DD-PBE0 on HSE06 geometries run on θ-Al2O3 [C2/m], F on O's site next to F on O's site, charge -1, spin 1/2, on the O site with 3 Al at a mean 1.83 Å and the O site with 3 Al at a mean 1.79 Å, about C1 symmetry, nucleus: O with 4 Al at 1.79 to 2.04 Å, 3.08 Å from the atom with the most spin finished: isotropic hyperfine parameter a for ¹⁷O = -55.7 MHz, ¹⁷O anisotropic HFCC A_aniso (A∥ = A_iso + 2A_aniso) = -5.48 MHz, electric quadrupole interaction constant eQV_zz/h of O-17 = -1.29 MHz, Voronoi atomic spin population ρ = 0.048 electrons
PBEsol on HSE06 geometries run on monoclinic HfO2 [P21/c], Zr on Hf's site next to interstitial O, charge +1, spin 1/2, about C1 symmetry, nucleus: O with 3 Hf at 2.05 to 2.13 Å and 1 O at 2.29 Å, 2.29 Å from the atom with the most spin (remark: this charge is never the stable one) finished: isotropic hyperfine parameter a for ¹⁷O = -17.8 MHz, ¹⁷O anisotropic HFCC A_aniso (A∥ = A_iso + 2A_aniso) = -18.8 MHz, electric quadrupole interaction constant eQV_zz/h of O-17 = 1.13 MHz, Voronoi atomic spin population ρ = 0.117 electrons
HSE06 run on m-ZrO2, F_i–Ti_Zr complex, charge -2, spin 1/2, about C1 symmetry, nucleus: O with 1 Ti at 1.97 Å and 2 Zr at 2.06 to 2.10 Å, 1.97 Å from the atom with the most spin finished: isotropic hyperfine parameter a for ¹⁷O = 3.66 MHz, ¹⁷O anisotropic HFCC A_aniso (A∥ = A_iso + 2A_aniso) = -0.45 MHz, electric quadrupole interaction constant eQV_zz/h of O-17 = -1.17 MHz, EFG asymmetry (V_xx − V_yy)/V_zz = 0.65, Voronoi atomic spin population ρ = -0.003 electrons, s contribution to the site's PAW-sphere spin magnetisation = -0.001 electrons